DFT results

## CsTa2(P3O10)(PO4)2 (P-1, no. 2)
HSE06 hybrid DFT results
computed electronic band gap: 4.63 eV

## CsPbMnCl6 (P1)
HSE06 hybrid DFT results
computed minimum direct band gap: 1.99 eV
computed E_g (with SOC): 1.90 eV